Rb2GeBr2I2 in I4/mmm, +2% biaxial strain in the (001) plane by DFT-LDA → average volume per atom 37 Å³ per atom
Mg6CdAl in P4/mmm by r2SCAN meta-GGA → average volume per atom 21 Å³ per atom
Sc4SiPS2 in Cccm by DFT (PBEsol) → average volume per atom 18 Å³ per atom
Y2BiC2 in I4/mmm by WC → average volume per atom 20 Å³ per atom
CuReO4 in I41cd by r2SCAN meta-GGA → average volume per atom 15 Å³ per atom
KNaTa2O6 in Amm2, at 10 GPa by PET-OMat-S (machine-learned potential) → average volume per atom 12 Å³ per atom
La3POS2 in C2/m by r2SCAN meta-GGA → average volume per atom 27 Å³ per atom
KTlCdSnS4 in I222 by r2SCAN meta-GGA → average volume per atom 26 Å³ per atom
IrAuCd2In2 in P4/mmm by DFT (PBEsol) → average volume per atom 22 Å³ per atom
Ba4CuAuSb2 in P4/mmm by r2SCAN meta-GGA → average volume per atom 35 Å³ per atom
ZnGa2SiO6 in P-6m2, at 4 GPa by rev-vdW-DF2 → average volume per atom 10 Å³ per atom
BaAl2Ga2O7 in P6_3/m by r²SCAN+rVV10+SOC → average volume per atom 12 Å³ per atom